zinc-blende Si0.5Ge0.5, Ga at the Si position adjacent to an interstitial H atom, an ordered alloy, charge -1, spin 1/2, about Cs symmetry, nucleus: H with 1 Si at 1.58 Å and 1 Ge at 1.72 Å, part of the defect, 1.58 Å from the atom with the most spin; DD-PBE0 on HSE06 geometries (remark: this charge is never the stable one; probably depends on the cell's size); ¹H Fermi contact coupling -23.2 MHz; T(¹H) (A∥ = A_iso + 2T) 6.91 MHz; spin density integrated over the atom's Voronoi cell 0.047 electrons
gas-phase dissociative ionization e⁻ + Pt(CO)3(py) → Pt(CO)2(py)⁺ + CO + 2 e⁻, py: pyridine; ωB97M-V//ωB97X-D3(BJ) (remark: not checked against measurements); thermochemical threshold Eth(0 K) 7.53 eV
HfO2 (hafnium oxide), Hf knock-on, monoclinic baddeleyite, a < b < c, β = 99°, bonded to 7 O, 192-atom supercell at 0 K, recoil along [-0.66 0.46 -1], 10° from pointing at a bonded neighbour, impact parameter 0.4 Å to the O atom 2.2 Å ahead; r²SCAN molecular dynamics; maximum PKA displacement at a recoil energy of 11.9 eV 1.22 angstrom; maximum PKA displacement at a recoil energy of 17.2 eV 1.51 angstrom; maximum PKA displacement at a recoil energy of 20.6 eV 1.69 angstrom; maximum PKA displacement at a recoil energy of 24.8 eV 1.89 angstrom; maximum PKA displacement at a recoil energy of 29.7 eV 2.20 angstrom; maximum PKA displacement at a recoil energy of 35.7 eV 2.58 angstrom
pristine (1-102) face of the α polymorph of Al2O3, ordered monolayer of the amine C10H6F17N (R-NH2 → RNH2*, R = 1H,1H,2H,2H-perfluorodecyl), 2.05 molecules/nm², 1 per cell; rev-vdW-DF2 (remark: this kind of calculation missed its lab check; such tilts were far too large); angle between the chain axis and the surface normal 60 degrees
ZnInGaO4 (indium gallium zinc oxide) (#160), B at the Zn position, ordered approximant, net defect charge +1 e, 1×10²⁶ defects/m³, e-ph scattering omitted; PBEsol (partly with r²SCAN force constants) + T-matrix and Boltzmann transport (remark: the same calculation in r2SCAN missed its lab check on dopants that give free carriers; the defect's scattering is probably a little low; the real, disordered material conducts heat much less well); mean phonon-defect scattering rate τ⁻¹ at 1 THz from the force-constant perturbation VK alone 0.58 ns⁻¹; mean phonon-defect scattering rate τ⁻¹ at 1.5 THz from the force-constant perturbation VK alone 5.1 ns⁻¹
Mg diffusion within the Σ5 symmetric tilt grain boundary with (210) boundary plane and [001] tilt axis in fcc Al; RPBE (remark: the same calculation in r2SCAN missed its lab check); Arrhenius activation energy for diffusion along [001], including any point-defect formation term 0.96 eV; Arrhenius activation energy for diffusion along [1-20], including any point-defect formation term 1.12 eV; activation energy difference relative to bulk diffusion, along the easiest direction -0.22 eV; difference between grain-boundary and bulk activation energies plus segregation energy (lowest-barrier direction) -0.56 eV
adsorbed SiHI2 on tetragonal MoSi2(112) (Si termination, 14.5 F/nm² preadsorbed), periodic surface cell of 1.24 square nanometres; RPBE//rev-vdW-DF2 (remark: the same calculation in rev-vdW-DF2 missed its lab check on clean surfaces; the surface itself rearranges; the layer rearranges into a higher form than its reference, and a lower one may exist; an adsorbed state may be short-lived; the layer has a lower arrangement that the search missed; may include a further rebuilding of the surface); ΔEf (vs. HI(g), SiH4(g), H2(g)) 0.04 eV; change in E_ads with respect to the pristine surface (positive = less strongly bound) 1.80 eV
NbC (niobium carbide) (#225), Ge diffusion via vacancies, C-site species + V_C pair, chemical-potential range cut off by elemental precipitation or spontaneous vacancies, stability against other compounds not imposed; r²SCAN (remark: this method missed its lab check; diffusion in real samples may be far faster); activation energy for diffusion including vacancy formation in the niobium-rich limit 3.29 eV; activation energy for diffusion including vacancy formation in the carbon-rich limit 3.36 eV